At the r2SCAN level, As in a void of the film (site 3, with 2 Ti and 6 Si as neighbours) at a contact of amorphous Ti0.50Si0.50 on Si, sample 6 shows a ΔV on dopant incorporation of 16.7 Å³, an E$_{res}$ after dopant removal of 0.00078 eV and a magnitude of the volume change remaining once the dopant is removed of 0.065 Å³.
According to r²SCAN (VASP, free layers: 2, k points: 16, layers: 4), oxygen on a monolayer of Ag on Os(0001) at +1.6% strain has an oxygen adsorption energy (θ = 1/4 ML) of -0.48 eV.
According to r²SCAN (VASP, cutoff ev: 450, mesh ang: 32), a Σ5(310) grain boundary in Co with B in hole 1 has an E$_{seg}$ per defect of -2.23 eV and a grain-boundary energy γ$_{GB}$ of -0.42 J/m2.
At the r2SCAN level, the C-decorated Ru (20$\bar{2}$1) grain boundary (interstitial sites 1 and 2 occupied) shows a volume expansion per unit boundary area of 0.453 Å and a RA of 0.939 fΩ m².
According to HSE06 (CP2K, on relaxed structures, arrangements: 3, mesh: 4), P diffusion via Si⁰–Si¹⁺–O at a rough SiO$_2$/Si(001) interface (entry 29, d(Si–Si) = 2.36 Å, ∠Si–O–Si = 144°) has a ΔE of the hop of -0.180 eV.
At the r²SCAN (VASP, on a learned potential's structure, cutoff ev: 450, mesh ang: 32, semicore: True) level, a Σ3(112) Rh grain boundary co-doped with S and Cl at interstitial positions 1 and 3 respectively shows an E$_{seg}$ per defect of -1.28 eV and a grain-boundary energy γ$_{GB}$ of -1.34 J/m2.
At the the mean of r²SCAN and BEEF-vdW level, O on Ru–Pd–Ru(0001) under +2% strain shows an oxygen adsorption energy (θ = 1/4 ML) of -3.29 eV, a perpendicular O vibrational frequency at 1/4 ML of 435 cm⁻¹ and an energy to exchange the top two layers with adsorbed oxygen of 0.057 eV per atom.
According to HSE06+SOC, S for Si in the film (site 1, with 2 Ti and 2 Si as neighbours) at a contact of amorphous Ti0.50Si0.50 on Si, wide sample 9 has a bulk-to-site segregation energy of -2.34 eV and a change in electron barrier height (ΔΦ$_B$,n) of -0.127 eV.
At the r2SCAN level, a Σ11(113) grain boundary in Rh with substitutional S at the loose site shows an E$_{seg}$ per defect of -1.00 eV, a grain-boundary energy γ$_{GB}$ of -0.83 J/m2, a volume expansion per unit boundary area of 1.20 Å and a RA of 0.542 fΩ m².
At the PET-MAD (a learned potential) level, Rh Σ11(332) with C_i at GB site 1 shows an E$_{seg}$ per defect of -0.21 eV and a volume expansion per unit boundary area of 0.283 Å.
At the HSE06+SOC level, Sn for Ge in the film (site 1, with 4 Ni and 2 Si as neighbours) at a contact of amorphous Ni0.50(Si,Ge)0.50 on Si0.5Ge0.5, sample 2 shows a bulk-to-site segregation energy of -0.06 eV and a change in electron barrier height (ΔΦ$_B$,n) of 0.032 eV.
At the r²SCAN (VASP, four layers) level, oxygen on Rh(111) at +1% strain shows an oxygen adsorption energy (θ = 1/4 ML) of -2.13 eV and a change in work function at a coverage of 1/4 monolayer of 0.51 eV.
At the CCSD(T) (PySCF, basis: cc-pV(T+d)Z) level, the formation of H$_3$Si–BCl–Cl by insertion of BCl into H$_3$Si–Cl shows an insertion barrier relative to separated reactants of 36.34 kJ/mol.
At the HSE06 (CP2K, on a learned potential's structure) level, the Si diffusion step along Si⁰–Si³⁺–O in SiO$_2$/Si(110) interface model A (entry 8, d(Si–Si) = 2.34 Å, ∠Si–O–Si = 134°) shows a ΔE of the hop of -0.740 eV.
According to r²SCAN (VASP, on a learned potential's structure, cutoff ev: 450, mesh ang: 45), a Σ5(310) grain boundary in Cu has a grain-boundary energy γ$_{GB}$ of 0.968 J/m2.
According to r²SCAN (CP2K, on a learned potential's structure, mesh ang: 28, transmission mesh ang: 130), a Σ13(134) GB in Mo with O_i (site 1) + O_i (site 3) has a RA of 1.215 fΩ m².
According to HSE06+SOC, a-Ti$_{0.50}$Si$_{0.50}$/Si (wide contact sample 3, dopant: Al_Si, plane 3, site 3, NN: 4 Si) has a bulk-to-site segregation energy of -1.34 eV and a change in electron barrier height (ΔΦ$_B$,n) of 0.186 eV.
At the HSE06+SOC level, the indium impurity occupying silicon site 1 in plane 3, surrounded by 4 Si, at an amorphous Ti$_{0.33}$Si$_{0.67}$ contact on silicon (sample 2) shows a bulk-to-site segregation energy of -0.51 eV and a change in electron barrier height (ΔΦ$_B$,n) of 0.316 eV.
According to CCSD(T) (PySCF, basis: cc-pwCVTZ, core: correlated), molecular H$_3$Si-OSiF$_3$ has a ΔE$_{rxn}$ (with CF radical) of -0.979 eV.
According to r2SCAN, a Σ7(123) grain boundary in Mo with vacancies at both the loose and tight sites has an E$_{seg}$ per defect of -3.04 eV, a grain-boundary energy γ$_{GB}$ of 2.017 J/m2, a volume expansion per unit boundary area of 0.256 Å and a RA of 0.722 fΩ m².
At the r²SCAN (our DFT code) level, oxygen on -3%-strained Ir_ML/Pt(111) shows an oxygen adsorption energy (θ = 1/4 ML) of -2.11 eV and an oxygen adsorption energy for the coverage step from 1/4 to 1/2 ML of -1.75 eV.
At the the mean of r²SCAN and BEEF-vdW level, oxygen on a monolayer of Cu on Rh(111) at +3% strain shows an oxygen adsorption energy (θ = 1/4 ML) of -2.02 eV, an oxygen adsorption energy for the coverage step from 1/4 to 1/2 ML of -1.03 eV, an adsorption energy of oxygen on increasing the coverage from 1/2 to 1 ML of 0.35 eV, a change in work function at a coverage of 1/4 monolayer of 0.92 eV, a perpendicular O vibrational frequency at 1/4 ML of 391 cm⁻¹ and an energy to exchange the top two layers with adsorbed oxygen of 0.071 eV per atom.
According to r²SCAN (our DFT code, on a learned potential's structure, mesh ang: 28, transmission mesh ang: 130), a (20$\bar{2}$3) GB in Ru with O inserted in interstice 1 has a RA of 0.715 fΩ m².
At the r²SCAN (VASP, relaxed, arrangements: 3) level, P migration along O-Si⁴⁺-CH$_2$ (CH$_2$ substituting for O) at the Si(111)/SiO$_2$ interface (model A, site 36, Si-O-Si angles 159° and 132°) shows a ΔE of the hop of -0.06 eV.